Simulation summary

Sc₅RuAu₄ (P4/mmm, No. 123), Sc-site Lu (site 1 of 3), 10% Lu by r2SCAN meta-GGA → electronic density of states near the Fermi level (within about 0.4 eV) 0.616 states/eV per atom